Formula & Case & Theory & Remark & Elastic constant C44 [GPa] & Elastic constant C55 [GPa] & Elastic constant C66 [GPa] \\
\hline
ZrO2 (polar orthorhombic, No. 29) doped with Ba and Ta on 6.25% and 12.5% of the cation sites respectively & zero stress, single Zr26Ta4Ba2O64 SQS, single domain, axis 1 ∥ long axis, axis 3 ∥ P (fluorite reference) & r2SCAN & not checked against measurements & 79 & 66 & 96 \\
polar orthorhombic (Pca21) Hf0.5Zr0.5O2 with K on 6.25% of the cation sites and compensating vacancies on 4.69% of the O sites & stress-free, one quasi-random Hf15Zr15K2O61 cell, single domain, axis 1 the long one and 3 along the polarization as counted from fluorite & r2SCAN+rVV10 & not checked against measurements; a more distorted form of the stress-free polar phase is lower & 81 & 79 & 104 \\
polar o-HfO2 co-doped with cation-site La (12.5%) and anion-site F (6.25%) & zero stress, single Hf28La4O60F4 SQS, single domain, axis 1 ∥ long axis, axis 3 ∥ P (fluorite reference) & PBEsol & not checked against measurements & 78 & 78 & 100 \\
La-doped polar orthorhombic HfO2 (Pca2₁) with La on 12.5% of cation sites, compensating vacancies on 3.12% of O sites, and the dopants filling adjacent cation planes normal to b in turn & zero stress, Hf28La4O62 supercell, single domain, axis 1 ∥ long axis, axis 3 ∥ P (fluorite reference) & r2SCAN+rVV10 & not checked against measurements & 86 & 75 & 100 \\
HfO2 (polar orthorhombic, No. 29) doped with Ba and Ta on 6.25% and 12.5% of the cation sites respectively & zero stress, single Hf26Ta4Ba2O64 SQS, single domain, axis 1 ∥ long axis, axis 3 ∥ P (fluorite reference) & r2SCAN & not checked against measurements & 89 & 74 & 107 \\
polar orthorhombic (Pca21) Hf0.5Zr0.5O2 with Sc on 9.38% of the cation sites and P on 9.38% of the cation sites & stress-free, one quasi-random Hf13Zr13Sc3P3O64 cell, single domain, axis 1 the long one and 3 along the polarization as counted from fluorite & HSE06 & not checked against measurements & 70 & 44 & 71 \\
HfO2 (polar orthorhombic, No. 29) doped with Sc and W on 12.5% and 6.25% of the cation sites respectively & zero stress, single Hf26Sc4W2O64 SQS, single domain, axis 1 ∥ long axis, axis 3 ∥ P (fluorite reference) & r2SCAN+rVV10 & not checked against measurements & 93 & 87 & 126 \\
HfO2 (polar orthorhombic, No. 29) doped with Sr and Nb on 6.25% and 12.5% of the cation sites respectively & zero stress, single Hf26Nb4Sr2O64 SQS, single domain, axis 1 ∥ long axis, axis 3 ∥ P (fluorite reference) & PBEsol & not checked against measurements & 78 & 73 & 109 \\